First-principles data

silicon (Fd3̄m), substitutional In on the Si site at the 90° Shockley partial dislocation, Burgers vector 1/6⟨112⟩, line along ⟨110⟩, glide plane (111), core structure: glide set, with the single-period reconstruction, one defect per 15.4 Å of line | dielectric-dependent r2SCAN hybrid on r2SCAN geometries (remark: the same calculation in r2SCAN missed its lab check) | binding energy to the dislocation (positive if they attract, charge -1): 0.73 eV
GaAs (F-43m), Be on Ga's site at the As core of the 30° Shockley partial, Burgers vector 1/6⟨112⟩, line along ⟨110⟩, glide plane (111), core structure: glide set, with its core atoms paired along the line, one defect per 16.0 Å of line | r2SCAN meta-GGA (remark: this method missed its lab check in Si; includes the potential of a charged line, which depends on the cell) | binding energy to the dislocation (positive if they attract, charge -1): 0.24 eV